Crystal; Space group; System; Theory; Calculated band gap [eV]
indium telluride (In7Te10); R32, No. 155; at 6 GPa; CAM-B3LYP; 4.10
Ta4VWMn2; P4/mmm; -; PBEsol; 0.00